crystal; space group; functional; nearest neighbours (Pd–F) [Å]; nearest neighbours (Ag–F) [Å]
Ag2PdF7; C2/c; r²SCAN; 1.92; 2.05